a-InGaZnO (In:Ga:Zn = 5:1:6), Zn atom (bonded to 5 O; 3.38 Å from the defect) at interstitial H (charge -1; as a hydroxyl; nearest metals Zn at 2.4 Å, In at 2.4 Å, Zn at 2.4 Å, In at 2.5 Å and Zn at 2.9 Å) | r2SCAN (remark: such values missed their lab check; a learned potential made the glass; the structure isn't a minimum in HSE06; it may ionize in a larger cell; metals trap two of the electrons, and in HSE06 such forms are almost never as stable as charge +1; the sign means little, as η is near 1) | quadrupole coupling C_Q of ⁶⁷Zn 23.2 MHz | field-gradient asymmetry η 1
near-interface Zn vacancy in an a-HfO2/a-InGaZn4O7 stack, in the amorphous InGaZn4O7, 2.2 Å away from interface 1 | HSE06 (remark: one site in one model; a metastable level; the glass itself may hold the carrier; the defect moves or rebonds away from this site; includes a wider rearrangement of the stack; this method missed its lab check) | transition level above valence band of amorphous InGaZn4O7 (+1/0) 1.86 eV
the aqueous cleavage of the Si-O bond of Si(NH2)(OH)2-OSiH3 (a cluster model of silicon oxynitride) by H2F3⁻, 3 further explicit waters, etchant at 1 mol/L, associative path | ωB97M-V/C-PCM//B3LYP-D4 (remark: this method missed its lab check; the change with temperature is unreliable; probably overstates the barrier, as another protonated group would leave first) | log10 of the Eyring rate per bond in s⁻¹ (80 °C, 1 mol/L of etchant) 5.9
4H-SiC, defect pair of a B dopant on a Si site and a vanadium dopant on a Si site, 4H polytype, charge 0, on the Si site with 4 C at 1.89 to 1.90 Å and the Si site with 4 C at 1.88 to 1.89 Å, atom: C with 1 B at 1.82 Å, 1 V at 1.90 Å and 2 Si at 1.90 Å, 1.8 Å from the defect | r2SCAN | Bader charge of C (ground state) -2.12 e | change in the Bader charge of C (from the perfect crystal) 0.61 e
elementary step CH2N* + * → CH2* + N* on NiAl(100) with Al termination | harmonic transition-state theory on optB88-vdW//rev-vdW-DF2 (remark: the same calculation in rev-vdW-DF2 missed its lab check on barriers) | log10 of the forward rate constant in s⁻¹ (200 °C) 0.3 | log10 of the forward rate constant in s⁻¹ (300 °C) 2.6 | log10 of the forward rate constant in s⁻¹ (400 °C) 4.3 | log10 of the backward rate constant in s⁻¹ (300 °C, per site at unit coverages) -7.7
rutile TiO2 in P4_2/mnm, V_Ti defect, spin-polarized, total moment 2 μB at charge state 0 and 1 μB at charge state -1 | DD-r2SCAN (remark: one charge is never the lowest (negative U); one vibration describes it poorly; depends on the cell's size; from an extrapolated curve; such values missed their lab check) | Huang Rhys factor (charge 0, from the geometry of charge -1) 70
individual Mn adatom on Cu(110) at +1.5% (tensile) in-plane biaxial strain | transition-state theory on RPBE with r2SCAN+rVV10's prefactor (remark: not checked against measurements; only a scale, as the barrier is under 3 kT) | rate per path of hopping in the easiest direction (250 °C) 1e+11 s⁻¹ | rate per path of hopping in the easiest direction (400 °C) 2e+11 s⁻¹
Si–N bond cleavage by aqueous H2F3⁻ in the silicon nitride cluster model Si(NHSiH3)2(NH2)-NH2, associative attack at 1 molar etchant, with 3 more water molecules included explicitly | ωB97M-V/C-PCM//B3LYP-D4 (remark: this method missed its lab check) | Gibbs energy of the reactant complex relative to the separated reactants (25 °C) 19.2 kJ/mol | Gibbs energy of the first transition state relative to the separated reactants (Si-F forms, 25 °C) 32.6 kJ/mol | Gibbs energy of the intermediate relative to the separated reactants (adduct, 25 °C) -30.7 kJ/mol | Gibbs energy of the second transition state relative to the separated reactants (Si-N breaks, 25 °C) -8.9 kJ/mol | Gibbs energy of the product complex relative to the separated reactants (25 °C) -77.2 kJ/mol
gas-phase dissociative electron attachment e⁻ + MgCl(NEt2) → Mg(NEt2) + Cl⁻ | CCSD(T)//ωB97X-D3(BJ) (remark: not checked against measurements) | thermochemical threshold energy at 0 K 1.41 eV
gas-phase dissociation As(NH2)(OtBu)2 → As(NH2)(OtBu) + OtBu | PBE0-D3(BJ)//ωB97X-D3(BJ) (remark: not checked against measurements) | bond dissociation energy at 0 K 3.10 eV
h-BN in P6_3/mmc, Mg_B–N_B center, at the measured lattice, charge 0, spin 1/2, about C1 symmetry, nucleus: Mg with 4 N at 1.88 to 2.20 Å, part of the defect, 2.83 Å from the atom with the most spin | r2SCAN on HSE06 geometries | quadrupole coupling eQVzz/h of ²⁵Mg 8.86 MHz | net spin on the atom (in its Voronoi cell) 0.012 electrons
InGaZnO4:Y (R3m) at a doping concentration of 7.7×10²⁰ cm⁻³ (6.25% of In replaced), crystalline, Ga and Zn in distinct layers, ordered neutral dopants, lattice constants fixed at pristine r2SCAN values, SOC neglected | TASK on r2SCAN geometries (remark: the same calculation in HSE06 missed its lab check) | calculated change in the band gap on doping (between the host-like band edges) 0.075 eV